rSCAN predicts that tetragonal Li₃Zn in I4/mmm has a theoretical VBM–CBM gap of 0.0 eV.